BEEF-vdW gives HgIn4Pd in Fd-3m, No. 227 (remark: doubtful: it includes the strain energy of another functional's geometry) an energy relative to the P4/mmm order of 1.733 meV/atom.
hybrid DFT (HSE06) predicts that CoMnV6 in Amm2, No. 38 (remark: doubtful: it includes the strain energy of another functional's geometry) has an energy relative to the P4/mmm order of 3.382 meV/atom.
PET-MAD-S 1.6 (machine-learned potential) gives HfZrNb2Ga2 in I4mm an energy relative to the P4/mmm order of -0.160 meV/atom.
WC predicts that Ca3PbSe4 in I4/mmm, No. 139 (remark: doubtful: it includes the strain energy of another functional's geometry) has an energy relative to the P4/mmm order of 0.077 meV/atom.
WC predicts that Mo2NbTa3 in I4/mmm, No. 139 (I4/mmm order with 67% unlike pairs) (remark: doubtful: it includes the strain energy of another functional's geometry) has an energy relative to the P4/mmm order of 8.831 meV/atom.
r²SCAN+rVV10 predicts that Ag9NiTa2 in I4/mmm, No. 139 (I4/mmm order with 67% unlike pairs) (remark: doubtful: it includes the strain energy of another functional's geometry) has an energy relative to the P4/mmm order of 22.52 meV/atom.
hybrid DFT (HSE06) gives BiCaPd6 in Amm2, No. 38 (remark: doubtful: it includes the strain energy of another functional's geometry) an energy relative to the P4/mmm order of -7.323 meV/atom.
HSEsol gives Hf3Ru2Ni in I4/mmm (I4/mmm order with 56% unlike pairs) (remark: doubtful: it includes the strain energy of another functional's geometry) an energy relative to the P4/mmm order of 3.967 meV/atom.
optPBE-vdW predicts that HfZn3Zr2 in I4/mmm, No. 139 (I4/mmm order with 67% unlike pairs) (remark: doubtful: it includes the strain energy of another functional's geometry) has an energy relative to the P4/mmm order of 0.850 meV/atom.
PET-OMat-S (machine-learned potential) gives HfMn2Ta in Cmmm, No. 65 an energy relative to the P4/mmm order of 4.380 meV/atom.
hybrid DFT (HSE06) predicts that As2GaIn in Imma, No. 74 (remark: doubtful: it includes the strain energy of another functional's geometry) has an energy relative to the P4/mmm order of -15.53 meV/atom.
hybrid DFT (HSE06) gives GaPd6Zr in Amm2, No. 38 (remark: doubtful: it includes the strain energy of another functional's geometry) an energy relative to the P4/mmm order of 17.24 meV/atom.
DFT (r2SCAN) gives Ba3CaS4 in I4/mmm, No. 139 an energy relative to the P4/mmm order of -4.277 meV/atom.
vdW-DF2 gives NbZn6Zr in Amm2, No. 38 (remark: doubtful: it includes the strain energy of another functional's geometry) an energy relative to the P4/mmm order of 0.471 meV/atom.
hybrid DFT (HSE06) predicts that CdHgSe2 in Fd-3m, No. 227 (remark: doubtful: it includes the strain energy of another functional's geometry) has an energy relative to the P4/mmm order of 19.59 meV/atom.
DFT (r2SCAN) gives Al4CuIr3 in I4/mmm, No. 139 (I4/mmm order with 42% unlike pairs) (remark: doubtful) an energy relative to the P4/mmm order of 5.975 meV/atom.
N12 predicts that PtPd2Cu9 in I4/mmm (I4/mmm order with 56% unlike pairs) (remark: doubtful: it includes the strain energy of another functional's geometry) has an energy relative to the P4/mmm order of -1.759 meV/atom.
hybrid DFT (HSE06) gives KAcCl4 in Imma an energy relative to the P4/mmm order of 12.08 meV/atom.
DFT (LDA) predicts that C4MoV3 in I4/mmm, No. 139 (remark: doubtful: it includes the strain energy of another functional's geometry) has an energy relative to the P4/mmm order of -7.447 meV/atom.
DFT (PBEsol) predicts that Pb2SeTe in R-3m, No. 166 has an energy relative to the P4/mmm order of -28.42 meV/atom.
DFT (LDA) gives Pb4SSeTe2 in P4mm, No. 99 (remark: doubtful: it includes the strain energy of another functional's geometry) an energy relative to the P4/mmm order of -21.08 meV/atom.
hybrid DFT (HSE06) gives Sr4MgZn3 in I4/mmm (remark: doubtful: it includes the strain energy of another functional's geometry) an energy relative to the P4/mmm order of -1.532 meV/atom.
N12 predicts that GaGe2Ni9 in I4/mmm, No. 139 (I4/mmm order with 67% unlike pairs) (remark: doubtful: it includes the strain energy of another functional's geometry) has an energy relative to the P4/mmm order of -0.248 meV/atom.
r²SCAN+SOC predicts that Pd2AgCu3 in I4/mmm (I4/mmm order with 67% unlike pairs) (remark: doubtful: it includes the strain energy of another functional's geometry) has an energy relative to the P4/mmm order of -7.664 meV/atom.